First-principles data

- O vacancy with added H near the interface of SiO2 on the polar faces of 4H-SiC, 0.9 Å into the amorphous SiO2 from interface 1, the Si face, (0001), of 4H-SiC against SiO2: TASK (remark: one site in one model; one charge is only metastable; the passivant doesn't stay bonded at the defect; the same calculation in HSE06 missed its lab check) (+3/+1) charge transition level above the VBM of 4H-SiC -1.16 eV, (+2/+1) charge transition level above the VBM of 4H-SiC -2.82 eV